Nb(110) with 4.9 Cl/nm² on the terrace, etch step *NbCl3 + *Cl → NbCl4(g) (the Nb is an adatom, and takes Cl from the terrace), A = 1.23 nm² per surface cell by r2SCAN+rVV10 => qTS(Cl) of the reacting atom (Bader) -0.72 e
bare Mo(110) slab, reaction MoO2Cl2 → MoO2Cl* + Cl* at a full inhibitor layer of butylamine (bound by BuNH2 → C4H10N* + ½ H2; 5.9 per nm²), slab cell with a surface area of 1.54 nm² by r2SCAN+rVV10 (remark: the inhibitors move aside, over an unknown barrier) => Bader atomic charge of the Cl atom taking part in the reaction, at the transition state -0.65 e
NiCl2 (10-14), ligand transfer Cl* + HCOOH → HCOO* + HCl, which hands HCOO to a top Ni atom (originally bonded to 5 Cl), A = 1.44 nm² per surface cell by r2SCAN+rVV10 => qTS(Cl) of the reacting atom (Bader) -0.32 e, qTS(H) of the reacting atom (Bader) 0.38 e
Pt(111) with 3.7 Cl/nm² on the terrace, etch step *PtCl2 + *Cl → PtCl3(g) (the Pt is an adatom, and takes Cl from the terrace), A = 1.07 nm² per surface cell by r2SCAN+rVV10 (remark: its electronic state is in doubt) => qTS(Cl) of the reacting atom (Bader) -0.41 e
Rh(111) with 1.0 Cl per nm² on its terrace, etch step *RhCl + *Cl → RhCl2(g) (the Rh is an adatom, and takes Cl from the terrace), 0.99 nm² cell by r2SCAN+rVV10 (remark: r2SCAN+rVV10's magnetism here may be an artefact) => qTS(Cl) of the reacting atom (Bader) -0.45 e